Calculated properties

## Al2Se3 (Cc), Al vacancy, site 4a at 0 0.08 0
r2SCAN+rVV10 with HSE06 band edges results
remark: further charges may be stable
(-1/-2) defect level above the top of the valence band: 1.81 eV
(-1/-2) defect level below the bottom of the conduction band: 1.16 eV
(-2/-3) defect level above the top of the valence band: 2.24 eV
(-2/-3) defect level below the bottom of the conduction band: 0.73 eV

## Ca₃GeN₃ (R3̄, No. 148), (011̄2) surface, Ca termination above N, from the bulk band edges
DFT (r2SCAN) results
conduction band minimum below the vacuum level: 2.24 eV

## Fe₂I₈Rb (C2/m, No. 12)
r2SCAN+U+rVV10 results
exfoliation energy normalised by in-plane area: 8.0 meV/Å^2
E_exfoliation: 63 meV per atom
ionization potential of the 2D sheet: 6.55 eV

## monoclinic hafnium oxide, Mg–Lu complex (Mg_Hf–Lu_Hf)
DFT (r2SCAN) results
remark: the host may rearrange around Lu_Hf–Mg_Hf(-1)
metastable (-1/-2) defect level above the top of the valence band: 0.88 eV